Simulation summary

Task: estimate the DFT-HSE06 result for GaAlN2 (R-3m).
Answer: V/N 9 Å3/atom

Task: estimate the PET-MAD-S 1.6 (machine-learned potential) result for As2Bi3La6Sb (C2/m, No. 12).
Answer: V/N 34 Å3/atom

Task: estimate the DFT-r2SCAN result for CuH2K (C2/m, No. 12) (+3% uniaxial strain parallel to [001]).
Answer: V/N 16 Å3/atom

Task: estimate the DFT-HSE06 result for GeSn (Pmna, No. 53).
Answer: V/N 29 Å3/atom

Q: What does DFT-r2SCAN give for HfTiO4 (P2/c)?
A: The V/N is 13 Å3/atom.

Q: What does Stillinger-Weber (force field) give for CdHg3Te4 (I-42m)?
A: The V/N is 34 Å3/atom.

Q: What does DFT (LDA) give for HgMg2Te4Zn (R3m, No. 160)?
A: The V/N is 31 Å3/atom.

Task: estimate the DFT-PBEsol result for S4Sc2Sn (C2/m, No. 12).
Answer: V/N 23 Å3/atom